First-principles data

* Ba2Sr2InGa3Al4 in I4mm, #107: r²SCAN+D4 electronic DOS in a window of about ±0.4 eV centered on the Fermi energy 0.289 states/eV per atom